Calculated properties

According to r2SCAN, the (101) surface of rutile SnO2 in P42/mnm (8.0 Å film) has an IP of 7.5 eV. Experimentally, SnO2 (P42/mnm) has an ionisation energy of 8.6 eV.

At the HSE06 level, the (010) CuAlSTe surface in Cc (thickness t = 4.0 Å) shows a nearest-neighbor distance averaged over all atoms of 2.364 Å, a z_max − z_min of the slab's atomic positions of 3.245 Å and a shortest nearest-neighbor distance of 2.225 Å.

According to r2SCAN, a (100) film of Sc4TiAs5 (approx. thickness: 8 Å, orientation: {310} (parent cubic basis), substitution: Mg for outermost Sc) has a work function Φ of 4.8 eV.

At the HSE06 level, a (010) film of MgNi5 (roughly 11 angstroms thick) shows an electronic density of states near the Fermi level (within about 0.2 eV) of 0.185 states/eV per atom, a spin polarisation in the vicinity of the Fermi level of 5.72 % and a maximum local spin moment of 1.004 μB.

At the BEEF-vdW level, a (110) film of WIr3Co2 (about 8 Å thick (on the ordered crystal's own axes), with Ru for the outermost Co) shows a magnetic moment per atom of 0.3 Bohr magnetons per atom.

According to PBEsol, BeNaAgSiSe4 in I-4 (remark: doubtful: the cell and its end members may not have kept one structure) has a ΔH_mix relative to BeAg2SiSe4 (I-4) and BeNa2SiSe4 (I-4) of 28.50 meV atom⁻¹.

At the vdW-DF-cx level, the (110) Hf2Pt2AlSb surface in I-42d (thickness t = 4.4 Å) (remark: doubtful: it includes the strain energy of another functional's geometry) shows a surface energy per unit area of 2.1 J m-2.

At the r2SCAN level, BaSr3Cd4Sb4Br4 in Pm (remark: doubtful: it includes the strain energy of another functional's geometry) shows a ΔEf of -1.3 eV/atom.

At the r2SCAN+D4 level, the (110) SrAg3Ga2 surface in C2/m (thickness t = 12.4 Å) (remark: doubtful: it includes the strain energy of another functional's geometry) shows a surface energy per unit area of 1.0 J m-2.

According to r2SCAN, the Se_P defect in In4N3P in Pm (1 out of 4) has a theoretical energy gap between occupied and unoccupied states of 0.000 eV.

At the PBEsol level, a (110) film of LaPtAs (thickness t ≈ 7 Å (ordered-cell indices), Eu substitution at the outermost La sites) shows a nearest-neighbor distance averaged over all atoms of 2.633 Å, a thickness between the outermost atoms of 6.177 Å and a separation between a replacement atom and the closest atom in the rest of the thin film of 3.001 Å.

At the PBEsol level, In substituting for Al (site 4 of 6) in GaAl6P6Sb in Cm (1 in 18) shows an electronic density of states near the Fermi level (within about 0.4 eV) of 0.087 states/eV per atom.